Simulation summary

Formula	Symmetry	Method	Rigidity modulus [GPa]	Modulus of elasticity [GPa]
K₂LiCrF₆	Fm3̄m, #225	r2SCAN+U	31	79
LiMgPtGa	P-3m1	r2SCAN+rVV10	32	84
ordered Cs₀.₂₅Na₀.₇₅InTe₂	P4/mcc, #124	r2SCAN+rVV10	7	19
KNbN₂	Pbca, #61	r2SCAN	32	79